## Sc2Ge5 in Pmmn
r2SCAN meta-GGA results
magnetic moment per atom: 0.00 μ_B/atom

## K2Na3SiP3 (101) in P21/c
r2SCAN meta-GGA results
valence band maximum below the vacuum level: 2.68 eV

## NaCdBi in F-43m
G0W0 from HSE06 with spin-orbit coupling results
E_inv (G0W0, negative for inverted bands): -1.91 eV
G0W0 class margin: 1.91 eV
persistent inversion energy in the single-shot GW approximation: 0.00 eV

## MnFeCo in I4mm, (105) surface
r2SCAN meta-GGA results
surface energy γ: 2.23 J/m2